Computed values

GGA-PBEsol gives tetragonal Ag8Sb (I4/mmm, tetragonal) a heat of formation of 0.01 eV per atom.
r²SCAN predicts that CsAg2Br2Cl (Ama2) has a heat of formation of -1.11 eV per atom.
OFR2 gives monoclinic La2Fe2CSi2 (C2/m, monoclinic) (remark: doubtful: it includes the strain energy of another functional's geometry) a heat of formation of -0.63 eV per atom.
LDA predicts that orthorhombic Al4TiGeO10 (Amm2, orthorhombic) (remark: doubtful: it includes the strain energy of another functional's geometry) has a heat of formation of -3.16 eV per atom.
GGA-PBEsol gives monoclinic Rb3K3Cd6As4P2 (C2/m, monoclinic) a heat of formation of -0.36 eV per atom.
LDA predicts that monoclinic Sn4Hg2Se2STe3 (Pm, monoclinic) (remark: doubtful: it includes the strain energy of another functional's geometry) has a heat of formation of -0.26 eV per atom.
LDA gives triclinic Cd2SnGeP3As (P1, triclinic) (remark: doubtful: it includes the strain energy of another functional's geometry) a heat of formation of -0.07 eV per atom.
TM gives Ni6SiGe (Fm-3m) a heat of formation of -0.46 eV per atom.